Simulation summary

RPBE ΔSCF on r2SCAN+rVV10 geometries run on bare θ-TaN(0001), ending in Ta, surface Ta atom (bonded to 3 N; level with the surface's top heavy atom; one of 12 alike) (remark: its lab check passed, but had no case like this; its calibration, in a metal, may not carry over) finished: core-level Ta 4f7/2 binding energy (from the Fermi level, calibrated to one measured line) = 22.57 eV